Computed values

Formula  Symmetry  Case  Method  Remark  Result
HfF4 adsorbed on amorphous Al2O3 with 7.2 OH per nm²  -  coverage 0.90 per nm², intact  r²SCAN+rVV10  not checked against measurements; one small patch, and a learned potential made the glass; the surface is metastable, as it has a lower form; a bond of the surface opens  adsorption energy, defined as E(adsorbate/surface) − E(surface) − E(free adsorbate) -2.96 eV
monoclinic HfO2  P21/c  Rh on Hf's site, net spin 1 μB at charge 0 and 0 μB at charge -1  DD-r²SCAN  the host also self-traps holes; from an extrapolated curve; such barriers missed their lab check, and real ones can be far lower  classical thermal barrier for hole capture from the 1D configuration-coordinate model, starting charge state -1 0.66 eV
amorphous SiO2 with 4.1 OH per nm²  -  reaction [C2H2N3]* + HfCp(NMe2)3 → NMe2* + [C2H2N3]Hf(C5H5)(NMe2)2 (HfCp(NMe2)3 = (cyclopentadienyl)tris(dimethylamido)hafnium) at a full inhibitor layer of 1,2,4-triazole (bound by triazole + OH* → C2H2N3* + H2O; 3.4 per nm²), 1.45 nm² cell  r²SCAN+rVV10  not checked against measurements; one patch of a glass that a learned potential made; the separated products may be too high; the slab has a lower form  reaction energy between isolated reactants and isolated products -0.72 eV
low-density non-crystalline InGaZnO₄ (mass density 4.75 g/cm³)  -  O atom (bonded to 1 Ga and 2 Zn; 3.69 Å from the defect) at an O vacancy holding two H (charge +2; as one H on metal and a hydroxyl; the missing O was bonded to 1 In, 1 Ga and 1 Zn; nearest metals Ga at 1.8 Å, In at 2.1 Å, Zn at 2.6 Å, Ga at 3.1 Å and Zn at 3.8 Å)  LAK on r²SCAN geometries  such values missed their lab check; a learned potential made the glass  nuclear quadrupole coupling constant C_Q of ¹⁷O 4.32 MHz
polar o-ZrO₂ co-doped on the cation sublattice with Y (6.25%) and Nb (6.25%)  -  stress-free, Zr₂₈Y₂Nb₂O₆₄ SQS supercell, one configuration  DFT-HSE06  not checked against measurements  cell length a 5.276 Å; unit-cell parameter b 5.065 Å; c lattice parameter 5.092 Å
diamond cubic Si  Fd-3m  K on Si's site  DFT-r2SCAN  this charge state isn't settled  r_min(K–Si), charge state q = +2 2.97 Å; magnitude of the K displacement from its lattice site for defect charge +2 0.50 Å; r_min(K–Si), charge state q = +1 2.99 Å; magnitude of the K displacement from its lattice site for defect charge +1 0.76 Å
beta-silicon nitride  No. 176  Li replacing Si, defects of charge -3, no scattering by free electrons or holes, mean over crystal directions  HSE06 (partly with r²SCAN force constants) + T-matrix and Boltzmann transport  the same calculation in r2SCAN missed its lab check on dopants that give free carriers; the defect's scattering is probably a little low; this method makes the pure crystal's conductivity far too high; a defect's relative effect may be much too large  defect density threshold for 10% suppression of κph at T = 300 K 7.2e+18 cm⁻³; defect density threshold for 50% suppression of κph at T = 300 K 1.1e+20 cm⁻³
the reaction Ru(acac)* + O* → Ru(CH3C(O)CHC(CH2)O)* + OH* on Ru(0001)  -  acac: acetylacetonate  r²SCAN+rVV10//rev-vdW-DF2  this method puts whole depositions too far uphill  reaction energy at infinite separation of the adsorbed species -0.10 eV